DFT results

tetragonal La2Au3Al4Ge [P-4m2, #115], -1% uniaxial strain along [100] by r²SCAN → density of states within about 0.2 eV of the Fermi energy 0.359 states/eV per atom, total energy per atom referenced to zero strain 0.583 meV per atom, applied uniaxial stress (σ > 0 for tension) -1.025 GPa
orthorhombic MoPdPt [Cmmm, #65] by r2SCAN+SOC → density of states within about 0.2 eV of the Fermi energy 0.731 states/eV per atom